{"compound": "FeCo2Si", "space_group": "Fm-3m", "system": "(110) surface, 3.9 Å film", "method": "DFT-PBEsol", "D(E) averaged from about 0.2 eV below to about 0.2 eV above E_F [states/eV per atom]": 0.813, "near-E_F spin polarization [%]": -27.63, "max. atomic spin moment m_s [Bohr magnetons]": 2.846}